DFT results

Calculations on hydrogen at an interstitial site paired with an aluminum monovacancy in α-aluminium oxide (charge -1, spin 1/2, about C1 symmetry, nucleus: Al with 6 O at 1.85 to 1.97 Å, 3.99 Å from the atom with the most spin) with DFT-HSE06 (remark: the isotropic part lacks core polarization) yield a ²⁷Al principal hyperfine constant A_ii (smallest in magnitude) of 2.17 MHz, an intermediate-magnitude principal component of A(²⁷Al) of 2.24 MHz and a principal ²⁷Al hyperfine coupling of largest magnitude of 7.98 MHz.